DFT results

Calculations on TiSi3O8 [I-42d] (I212121 order) with RPBE (remark: doubtful: it includes the strain energy of another functional's geometry) yield a total energy with respect to the P-4m2-ordered phase of -13.92 meV per atom.